Computed values

According to rev-vdW-DF2, solid Al(C11H13N2O)(Me)2 (C11H13N2O has SMILES CC([O-])=CC(C)=NCc1ccccn1) (molecular crystal in the Pnma structure, primitive cell containing 4 formula units) (remark: this method missed its lab check on differences between like compounds; this functional's sublimation energies depend on the pseudopotentials) has a static sublimation energy (no vibrations) of 120.0 kJ/mol, a sublimation enthalpy at 298 K (estimated as the static energy minus 2RT) of 115.1 kJ/mol, an energy to separate the crystal into unrelaxed molecules of 135.3 kJ/mol and an energy change of a free molecule on relaxing from its shape in the crystal of -15.2 kJ/mol.
At the PBEsol level, perovskite (SrTiO3)_4 containing 1 substitutional Zr at Ti positions ((110) film commensurately strained to SrRuO3, P1 symmetry, pseudocubic coordinates with a ≤ b) (remark: not checked against measurements; for one orientation of the dopants; omits the quantum motion that keeps real SrTiO3 non-polar; includes local shifts around the defects) shows a mean polar displacement of Ti along a of 0.065 Å, a mean polar displacement of Ti along b of 0.060 Å and a mean polar displacement of Ti along c of 0.058 Å.
At the harmonic transition-state theory on r2SCAN+rVV10//rev-vdW-DF2 level, the reaction W(OH)* → W* + OH* on W(110) (remark: the same calculation in rev-vdW-DF2 missed its lab check on barriers) shows a log10 of the forward rate constant in s⁻¹ (200 °C) of 1.7, a log10 of the forward rate constant in s⁻¹ (300 °C) of 3.5, a log10 of the forward rate constant in s⁻¹ (400 °C) of 4.7 and a log10 of the backward rate constant in s⁻¹ (300 °C, per site at unit coverages) of 5.6.
According to HSE06-D3(BJ)//r2SCAN+rVV10 with a ωB97M-V cluster correction, the reaction O-H* + InCl3 → O-InCl2* + HCl (first ligand exchange) on α-cristobalite SiO2(101) with 4.9 single silanols per nm² (1.63 nm² cell) (remark: r2SCAN+rVV10 missed its lab check on barriers) has an activation barrier (from the adsorbed state) of 0.80 eV, a transition-state energy (relative to the separated reactants) of -0.61 eV, a reverse barrier (from the adsorbed products) of 0.12 eV and an overall barrier (largest rise from any state to a later one, desorption included) of 1.06 eV.
According to ωB97M-V//ωB97X-D3(BJ), gaseous Ru(CO)3(tBu-dad)⁺ (cation of: tricarbonyl(1,4-di-tert-butyl-1,4-diazabutadiene)ruthenium) has a ground-state spin multiplicity of 2.
At the PBEsol level, Ti solute at the Cu Σ5(310)[001] STGB (fcc) (solute in place of Cu, solute density per area 1.24 nm⁻²) shows a magnetic moment of the Ti solute of 0.00 μB.
At the PBE0-D3(BJ) level, the gas-phase reaction Zr(vinyl)4 → Zr(vinyl)3 + vinyl shows a Zr-C distance to the leaving ligand in the reactant of 2.192 Å, a total Wiberg-Mayer bond order to the leaving ligand of 0.84, a relaxed force constant of the bond that breaks of 171 N/m, a Bader charge on the leaving ligand in the reactant of -0.56 e and an electronic dissociation energy to unrelaxed fragments of 376 kJ/mol.
At the HSE06 on r2SCAN geometries level, an O atom (bonded to 2 In and 1 Ga; 3.20 Å from the defect) at interstitial H (charge +1; as a hydroxyl; nearest metals Ga at 2.4 Å, Ga at 2.6 Å, In at 2.7 Å, In at 2.8 Å and Ga at 2.9 Å) in InGaZnO4 quenched into the amorphous state at 270 K ps⁻¹ (remark: such values missed their lab check; a learned potential made the glass; the sign means little, as η is near 1) shows a quadrupole coupling C_Q of ¹⁷O of 4.69 MHz.